Calculated properties

r²SCAN gives the (100) surface of KNa2VO4 (I-42m) (5.7 Å film) an ionization energy of 6.16 eV.

rev-vdW-DF2 gives a 2D sheet of S3SeSnTi (No. 6) (layer number N = 1) (remark: doubtful) an ionization energy of 6.36 eV.

vdW-DF-cx gives a 2D sheet of S3Sb4Te3 (No. 10) (layer number N = 1) an ionization energy of 5.06 eV.

HISS+SOC predicts that a (100)-oriented surface of Na2O4PTl (No. 121) (t_film = 11.2 Å) has an ionization energy of 6.86 eV.

GGA-PBEsol predicts that a (101)-oriented surface of AgLaOSe (No. 129) (t_film = 11.2 Å) has an ionization energy of 3.07 eV.

HSE gives a (101) thin film of FIRb (thickness: approx. 8 Å, indexing: ordered cell) an ionization energy of 5.10 eV.

r²SCAN predicts that a (11-20) thin film of Ir2O6Y (thickness: approx. 10 Å, indexing: ordered cell) (remark: not the ground state; doubtful) has an ionization energy of 5.55 eV.

HSE06+D3 gives a 2D sheet of In2SeTe (No. 8) (4 monolayers) (remark: doubtful) an ionization energy of 5.46 eV.

BEEF-vdW predicts that a (11-20) film of Sr2AsI (about 9 Å thick (on the ordered crystal's own axes), with Sb for the outermost As) has an ionization energy of 3.96 eV.

LDA predicts that a sheet of Ga2TeSe has an ionization energy of 5.68 eV.

GGA-PBEsol gives a (10-10)-oriented surface of BaHfS3 (No. 167) (t_film = 4.1 Å) an ionization energy of 6.23 eV.

HSE predicts that a (100)-oriented surface of AuKTe2 (No. 127) (t_film = 4.0 Å) has an ionization energy of 5.50 eV.

r²SCAN+SOC predicts that a (010)-oriented surface of BCuSSe (No. 9) (t_film = 10.8 Å) has an ionization energy of 5.31 eV.

GGA-PBEsol predicts that a (10-11) film of AlP3 (about 10 Å thick) has an ionization energy of 4.63 eV.

GGA-PBEsol predicts that a (11-20)-oriented surface of CrF6MgRb (No. 149) (t_film = 7.8 Å) has an ionization energy of 5.69 eV.

HSE06+D3(BJ) gives a 2D sheet of CoMnO4 (No. 12) (layer number N = 1) (remark: doubtful: this k-mesh is coarse for a metal) an ionization energy of 9.56 eV.